Computed values

## L12 Pt3In (Pm-3m), (111) surface, 11.5 Å film
PBEsol+SOC results
work function: 5.03 eV

## Al6Cu6Ti (#12), neutral Cu-site vacancy (V_{Cu}) (site 1 of 2), 26-atom cell
DFT-r2SCAN results
mean outward shift of the defect site's first shell of neighbours: -0.044 Å
largest shift of a host atom: 0.085 Å

## Ni3Rh4Ge (#139), (100) face, 5.7 Å film
DFT-HSE06 results
magnetic moment: 0.82 μB/atom

## Ce2O2S (#164)
MS0 results
density of states within about 0.2 eV of the Fermi level: 0.492 states/eV per atom
spin polarisation near the Fermi level: 99.98 %
largest spin moment on one atom: 0.857 μB

## Zn4MgSe4Te (#44), (100) face, 8.2 Å film
DFT-HSE06 results
surface energy: 0.34 J/m2

## Mg3S2Se (#9)
BEEF-vdW results
calculated widest gap near the Fermi level: 3.122 eV
calculated gap between filled and empty levels: 3.122 eV

## AuLaN (#129), (100) face, 7.3 Å film
DFT-HSE06 results
work function: 2.92 eV

## RhPt2Pd8 (C2/m)
PET-OMat-S (machine-learned potential) results
volume: 15.2 Å³/atom

## Al5PtNiCo2Ru (#38)
r2SCAN+rVV10 results
remark: doubtful: it includes the strain energy of another functional's geometry
energy of mixing from RuCo2Ni2Al5 and RuCo2Pt2Al5 in the Amm2 structure: 16.95 meV/atom

## NiCrMg6O8 (#123), neutral O-site vacancy (V_{O}) (next to 1 Cr, 4 Mg and 1 Ni), 32-atom cell
DFT-PBEsol results
density of states within about 0.4 eV of the Fermi level: 0.167 states/eV per atom
spin polarisation near the Fermi level: -19.07 %
net spin moment of the cell: 9.129 μB
largest spin moment on one atom: 3.030 μB

## AlIn4P4Sb (#44), neutral Li in an interstitial position (Li_{i}), 30-atom cell, from the pure elements
DFT-HSE06 results
remark: doubtful: it includes the strain energy of another functional's geometry
formation energy: 0.46 eV

## FeGe3 (#2)
DFT (LDA) results
remark: doubtful: it includes the strain energy of another functional's geometry
formation energy: -0.09 eV/atom

## BaSb2B2O7 (#155)
DFT-r2SCAN results
formation energy: -2.32 eV/atom

## IrScLu5O12 (#1)
r2SCAN+D3(BJ) results
largest spin moment on one atom: 1.359 μB
energy of mixing from Sc6IrO12 and Lu6IrO12 in the R-3 structure: 2.517 meV/atom

## MgSrBaH6 (#156)
DFT-r2SCAN results
hole mass (harmonic mean over directions): 1.001 m_e
median energy of the optical transitions: 6.480 eV
energy of mixing from Ba2MgH6 and Sr2MgH6 in the P-3m1 structure: 11.02 meV/atom

## Hf2Pt2S3Se5 (Cm), sheet, 1 layer
sX-LDA results
remark: doubtful
electron affinity: 5.19 eV

## Mg5CaSe6 (#12), (010) face, 11.7 Å film
DFT (LDA) results
electron affinity: 4.26 eV

## RuNaF6 (#5)
optPBE-vdW results
magnetic moment: 0.38 μB/atom

## Al6Cu2NiPt (#8), (010) face, 6.2 Å film
DFT-PBEsol results
surface energy: 1.50 J/m2

## CuS (#216)
DFT-r2SCAN results
lattice constant a: 5.165 Å
density: 4.608 g/cm³
mean distance to the nearest neighbour: 2.237 Å
mean distance from Cu to its 4 nearest neighbours: 2.237 Å
expt.: CuS (P63/mmc): density = 4.6 g/cm³ (288 to 298 K); CuS (zincblende, F-43m): a = 5.387 Å (film, electron diffraction)

## InZnAgTi (#99), (110) face, 4.2 Å film
DFT-HSE06 results
density of states within about 0.2 eV of the Fermi level: 0.704 states/eV per atom

## pyrochlore V2Y2O7
PBEsol+DMFT results
largest lasting moment of a d shell in the paramagnet: 0.985 μB
largest instantaneous moment of a d shell: 1.523 μB

## MnB (Cmcm)
DFT (LDA) results
density of states within about 0.4 eV of the Fermi level: 0.783 states/eV per atom
spin polarisation near the Fermi level: 29.22 %
largest spin moment on one atom: 1.641 μB

## Sr8S2Te5Se (#71)
rMS-RPBEl results
remark: doubtful: it includes the strain energy of another functional's geometry
energy of mixing from Sr4SSe3 and Sr4STe3 in the Cmmm structure: 20.09 meV/atom